| formula | theory | remark | diffusion barrier for hopping along the lower step edge [eV] |
|---|---|---|---|
| Al/Al(111), single adatom at a B-type step with alternating Al and Co edge atoms | DFT (PBEsol) | the same calculation in r2SCAN+rVV10 missed its lab check on barriers; the adatom is metastable, as it's lower once it enters or rearranges the surface; the adatom is partly embedded, or the surface buckles under it; the clean slab's structure differs between functionals; the added element's arrangement is assumed | 0.898 |